formula & symmetry & system & functional & remark & result \\
\hline
WC-type niobium mononitride & - & (11$\bar{2}$0) face, film thickness 8.9 Å & r2SCAN & - & density of states within about 0.2 eV of the Fermi level 0.540 states/eV per atom \\
NbRh & - & (110) surface slab, thickness of about 8 Å, with substitution of the outermost Rh by Ir & PBEsol & - & density of states within about 0.2 eV of the Fermi level 1.151 states/eV per atom \\
IrAl & - & (110) surface slab, thickness of about 11 Å, with substitution of the outermost Al by W & PBEsol & - & density of states within about 0.2 eV of the Fermi level 0.656 states/eV per atom \\
CaGa2 & - & (10-10) film, about 8 Å thick, with In for the outermost Ga & PBEsol & doubtful & density of states within about 0.2 eV of the Fermi level 0.541 states/eV per atom \\
orthorhombic MgNb$_{2}$O$_{5}$ & Cmcm, no. 63 & (001) face, film thickness 14.7 Å & PBE & - & density of states within about 0.2 eV of the Fermi level 0.275 states/eV per atom \\
Ta2N & P-3m1 & - & r2SCAN & - & density of states within about 0.2 eV of the Fermi level 0.382 states/eV per atom; mean Fermi velocity 6.617 10⁵ m/s \\
orthorhombic ordered PtGe$_{0.5}$Si$_{0.5}$ & Pmc2$_{1}$, no. 26 & - & PBE & - & density of states within about 0.2 eV of the Fermi level 0.248 states/eV per atom \\
rock-salt titanium mononitride & Fm$\bar{3}$m, no. 225 & (001) face, film thickness 16.8 Å & PBE & - & density of states within about 0.2 eV of the Fermi level 0.416 states/eV per atom \\
hexagonal NbW$_{2}$CN$_{2}$ & P$\bar{6}$m2, no. 187 & - & PBE & - & density of states within about 0.2 eV of the Fermi level 0.291 states/eV per atom \\
orthorhombic PtNiZn$_{2}$ & Pmmm, no. 47 & (110) face, film thickness 8.6 Å & r2SCAN & - & density of states within about 0.2 eV of the Fermi level 0.379 states/eV per atom \\
orthorhombic CoNiSi$_{2}$ & Pmn2$_{1}$, no. 31 & (010) face, film thickness 15.4 Å & PBEsol & - & density of states within about 0.2 eV of the Fermi level 0.548 states/eV per atom \\
orthorhombic TiNbO$_{4}$ & Cmmm, no. 65 & (100) face, film thickness 13.4 Å & optB88-vdW & - & density of states within about 0.2 eV of the Fermi level 0.490 states/eV per atom \\
TiC & - & (001) film, about 11 Å thick, with Nb for the outermost Ti & revPBE & - & density of states within about 0.2 eV of the Fermi level 0.227 states/eV per atom \\
rhombohedral AlBNSb & R3m, no. 160 & - & PBEsol & - & density of states within about 0.2 eV of the Fermi level 0.144 states/eV per atom; mean Fermi velocity 5.372 10⁵ m/s \\
cubic lanthanum monoxide (LaO) & Fm$\bar{3}$m, no. 225 & (110) face, film thickness 7.2 Å & PBEsol & - & density of states within about 0.2 eV of the Fermi level 0.785 states/eV per atom \\
2H-TaS2 & P63/mmc & sheet, 1 layer & optB88-vdW & - & density of states within about 0.2 eV of the Fermi level 0.778 states/eV per atom \\
hexagonal Y$_{2}$Sc$_{2}$Si$_{3}$ & P$\bar{6}$m2, no. 187 & - & r2SCAN & doubtful & density of states within about 0.2 eV of the Fermi level 0.375 states/eV per atom \\
rock-salt ScS & Fm-3m & (001) surface, 15.4 Å film & PBEsol & - & density of states within about 0.2 eV of the Fermi level 0.457 states/eV per atom \\
rhombohedral CuZnAsBr & R3m, no. 160 & free-standing 2D crystal, 4-layer slab & PBE+D3(BJ) & - & density of states within about 0.2 eV of the Fermi level 0.250 states/eV per atom \\
rhombohedral distrontium nitride (Sr$_{2}$N) & R$\bar{3}$m, no. 166 & (11$\bar{2}$0) face, film thickness 5.7 Å & r2SCAN+D3(BJ) & - & density of states within about 0.2 eV of the Fermi level 0.589 states/eV per atom \\
TaNbCN & R3m & (11-20) surface, 4.7 Å film & PBE & - & density of states within about 0.2 eV of the Fermi level 0.630 states/eV per atom \\
WC-type tantalum mononitride & - & (11$\bar{2}$0) face, film thickness 7.3 Å & PW91 & - & density of states within about 0.2 eV of the Fermi level 0.528 states/eV per atom \\
1T-chromium ditelluride & - & free-standing 2D crystal, 1 ML & LDA & - & density of states within about 0.2 eV of the Fermi level 0.716 states/eV per atom; spin polarisation near the Fermi level 73.68 %; largest spin moment on one atom 2.443 μB \\
tetragonal Zr$_{2}$Co$_{2}$In & P4/mbm, no. 127 & (100) face, film thickness 10.6 Å & PBEsol & - & density of states within about 0.2 eV of the Fermi level 0.787 states/eV per atom \\
CoNi2Al3 & P-3m1 & (10-10) surface, 10.5 Å film & PBE & - & density of states within about 0.2 eV of the Fermi level 0.645 states/eV per atom \\
copper (Cu) & - & (111) surface slab, ca. 10 Å thick & r2SCAN & - & density of states within about 0.2 eV of the Fermi level 0.308 states/eV per atom \\
tetragonal AgCoAl & I4mm, no. 107 & (110) face, film thickness 8.2 Å & PBEsol & - & density of states within about 0.2 eV of the Fermi level 0.820 states/eV per atom \\
gamma-molybdenum monocarbide & - & (11$\bar{2}$0) face, film thickness 5.8 Å & PBE & - & density of states within about 0.2 eV of the Fermi level 0.591 states/eV per atom \\
tetragonal MgGaN & P4/nmm, no. 129 & (100) face, film thickness 6.3 Å & PBEsol & - & density of states within about 0.2 eV of the Fermi level 0.177 states/eV per atom \\
orthorhombic TiVSi$_{4}$ & Amm2, no. 38 & (010) face, film thickness 5.2 Å & PBE & - & density of states within about 0.2 eV of the Fermi level 0.711 states/eV per atom \\
hexagonal niobium(IV) selenide (NbSe$_{2}$) & P6$_{3}$/mmc, no. 194 & free-standing 2D crystal, 4-layer slab & rVV10 & - & density of states within about 0.2 eV of the Fermi level 0.885 states/eV per atom \\
Heusler ScCu$_{2}$In & - & - & WC & - & density of states within about 0.2 eV of the Fermi level 0.374 states/eV per atom; mean Fermi velocity 6.060 10⁵ m/s \\